| crystal | space group | system | theory | remark | result |
|---|---|---|---|---|---|
| monoclinic HfO2(001) on amorphous SiO2 | - | O atom (bonded to 1 H at 0.96 Å and 3 Hf at 2.18 to 2.25 Å; bonded to the added H; 5.9 Å into the monoclinic HfO2 from the interface) at interstitial H (charge +1; 5.6 Å into the monoclinic HfO2 from the interface) in a stack | HSE06 ΔSCF | atoms' shifts narrowly missed their lab check; one small model of the interface | ΔBE of O 1s (reference: mean line inside monoclinic HfO₂, defect absent) 2.34 eV |
| orthorhombic PdSi | Pnma | freestanding 0.61-nm-thick (001)-oriented thin film, 8 atomic planes, both surfaces ending in Si 0.73 Å above the adjacent Pd plane as cut | r2SCAN | not checked against measurements | energy ΔE above the bulk crystalline phase (T = 0 K) 0.501 eV per atom; surface excess energy based on nominal area at 0 K 1.66 J/m2 |
| In-Ga-O in the amorphous phase (In:Ga at. ratio 2:1) | - | O atom (bonded to 3 In and 1 Ga at 2.04 to 2.32 Å), defect-free, melt-quenched sample 6 | LAK on r2SCAN geometries | such values missed their lab check; a learned potential made the glass | electric quadrupole coupling constant C_Q of the O-17 nucleus -2.21 MHz |
| ferroelectric LiNbO₃ | - | rhodium atom occupying a niobium lattice site | DD-RSH-CAM | less sure for a partly filled d or f shell; a charge may not be stable | trap level E_t − E_v (+2/+1) 1.82 eV; trap depth E_c − E_t (+2/+1) 4.37 eV |
| W | Im3̄m | ordered alloy formed by replacing 1 out of every 16 W atoms with Os, uncharged W₁₅Os ordered cell, symmetry Pm-3m, pulled along [100] under uniaxial stress | r2SCAN | - | lateral strain normal to both the tensile axis and [010] at 1% elongation -0.3 %; lateral strain normal to both the tensile axis and [010] at 2.5% elongation -0.7 %; lateral strain normal to both the tensile axis and [010] at 5% elongation -1.4 %; lateral strain normal to both the tensile axis and [010] at 7.5% elongation -2.1 %; lateral strain normal to both the tensile axis and [010] at 10% elongation -2.9 %; lateral strain normal to both the tensile axis and [010] at 12.5% elongation -3.7 % |
| La₂Hf₂O₇ with an amorphous structure | - | reaction Hf-O + HF → Hf-F + H-O of one molecule with one Hf-O bond, at one typical bond | r2SCAN on r2SCAN+rVV10 geometries | the same calculation in r2SCAN+rVV10 missed its lab check on reaction energies; a learned potential made the glass; the search is unsure in glasses with a metal; the attacked bond doesn't fully break | reaction energy relative to the gas-phase molecule and the pristine glass (negative = exothermic) -0.01 eV |
| hexagonal MoP | P6̄m2 | Re dissolved, element-rich limits at μ_i = μ_i(pure element) or where a vacancy formation energy reaches zero, other compounds neglected | r2SCAN | this method missed its lab check | equilibrium activation energy Q for diffusion via Mo vacancies in the Mo-rich limit, measured from its lowest-energy site 6.27 eV; P-rich equilibrium activation enthalpy of diffusion via V_Mo, with its most stable site as the zero of energy 4.86 eV |
| amorphous In-Ga oxide (In:Ga = 1:2) | - | O atom (bonded to 1 In and 2 Ga; 2.87 Å from the defect) at an O vacancy with one H 2.3 Å away (charge -1; as H on metal; the missing O was bonded to 1 In and 3 Ga; the metals nearest to the vacant site are Ga at 1.6 Å, Ga at 1.7 Å, Ga at 2.3 Å, In at 2.7 Å and Ga at 3.3 Å) | LAK on r2SCAN geometries | such values missed their lab check; a learned potential made the glass; metals trap two of the electrons, and in HSE06 such forms are almost never as stable as charge +1 | electric quadrupole coupling constant C_Q of the O-17 nucleus 5.35 MHz |
| GaN | - | magnesium-arsenic pair (Mg(Ga)–As(N)), charge 0, spin 1/2, about C3v symmetry, nucleus: N with 4 Ga at 1.94 to 1.96 Å, 3.32 Å from the atom with the most spin, mean of 3 alike | HSE06 | - | isotropic ¹⁴N hfcc 6.05 MHz; axial part b of the ¹⁴N hyperfine interaction (A∥ = a_iso + 2b) 2.40 MHz; quadrupolar coupling constant C_Q for nitrogen-14 0.41 MHz; EFG asymmetry (V_xx − V_yy)/V_zz 0.03; Voronoi atomic spin population ρ 0.045 electrons; integrated s spin density inside the atomic PAW sphere 0.003 electrons |
| In atom dissolved interstitially in amorphous TiSi | - | relaxed from the largest voids, site-averaged | r2SCAN | a learned potential made the glass | net Bader charge on In in the relaxed resting position -0.28 e; Bader atomic volume of In in the relaxed resting position 20.7 Å³; m_In at the local minimum 0 Bohr magnetons; nearest-neighbor distance of In in the relaxed structure 2.65 angstrom |
| TiN(001)/monoclinic ZrO₂(010)/TiN(001) capacitor with excess oxygen (5.5 atoms/nm²) | - | N atom (bonded to 5 Ti at 2.00 to 2.33 Å; 2.9 Å from the defect's centre; in the electrode's outer plane) at interstitial Cl (2.3 Å into the monoclinic ZrO2(010) from the electrode's outer plane) in a stack | PBEsol ΔSCF on r2SCAN geometries | atoms' shifts narrowly missed their lab check; one small model of the interface | ΔE_B(N 1s) relative to the same atom in the defect-free system -0.20 eV; N 1s chemical shift due to initial-state effects, relative to the same atom in the defect-free system -0.19 eV; final-state component of the N 1s CLS vs. the same atom in the defect-free cell -0.01 eV |
| amorphous Ga-Zn oxide (Ga:Zn = 5:1) | - | Ga atom (bonded to 4 O; 2.80 Å from the defect) at an O vacancy (charge 0; the missing O was bonded to 3 Ga; nearest metals Ga at 1.4 Å, Ga at 1.6 Å, Ga at 2.0 Å, Ga at 2.8 Å and Zn at 3.1 Å) | HSE06 on r2SCAN geometries | such values missed their lab check; a learned potential made the glass | ⁷¹Ga quadrupole coupling constant (C_Q) -26.2 MHz |
| OH-terminated monoclinic HfO₂(001) (7.6 bridging OH nm⁻²) | - | band of the Hf-O stretch of O bonded to three Hf (mixed with the antisymmetric Hf-O stretch of OH bonded to two Hf; antisymmetric Hf-O stretch of O bonded to three Hf; the higher in wavenumber of 2 such; one mode per cell) at the reacting site after the step O-H* + O-HfCl3* → (O)2HfCl2* + HCl (earlier: HfCl4 binds at O-H and loses Cl as HCl; one surface proton had also moved), cell covering 1.1 square nanometres | r2SCAN+rVV10 | the product may have lower forms; less sure, as it couples to atoms that were held | proportion of the band due to the named motion 24 % |
| transition state for conversion of Ru(NH₂)F₄ and NH₃ into Ru(NH₂)₂F₃ and HF by homogeneous vapor-phase protonolysis | - | doublet pathway | ωB97X-D3(BJ) | - | incipient H–F bond distance 1.14 angstrom; MBO(H···F) for the bond being formed 0.51 |
| fifth transition state in the aqueous cleavage of the Si-Ge bond of SiF3-Ge(GeH3)3 (a cluster model of SiGe) by OH⁻ | - | 3 further explicit waters, etchant at 1 mol/L, associative path; at this point: H transfer | ωB97M-V/SMD//B3LYP-D4 | - | IAO net charge q(Si) of the central atom 2.00 e; IAO charge on the leaving Ge -0.30 e |
| Si diffusion into the Al-terminated θ-CuAl₂(001) surface | - | 1.4 Si atoms/nm², from the most stable surface site to the most stable site 2.15–5 Å below the surface | rev-vdW-DF2 | not checked against measurements; rough, as the saddle is mainly a motion of other atoms; the saddle leads to a state with a displaced host atom | ΔZPE‡ -0.01 eV; pre-exponential factor k_0 of the rate coefficient at 300 °C 3.5e+12 s⁻¹ |